Crystal, Space group, Functional, Remark, Mixing enthalpy with respect to Fmm2 In2Al2P3As and Fmm2 Ga2Al2P3As [meV/atom]
monoclinic InGaAl2P3As, Cm, Hartree-Fock, doubtful: it includes the strain energy of another functional's geometry, 1.393